amorphous InGaZnO4 (cooled at 270 K/ps), O atom (bonded to 1 In and 3 Zn; 2.47 Å from the defect) at interstitial H (charge -1; as H on metal; nearest metals Ga at 1.7 Å, Zn at 1.8 Å, Zn at 2.6 Å, In at 3.0 Å and Ga at 3.1 Å) / HSE06 on r2SCAN geometries (remark: such values missed their lab check; a learned potential made the glass; usually not the lowest form at this charge) / nuclear quadrupole coupling constant C_Q of ¹⁷O: -2.55 MHz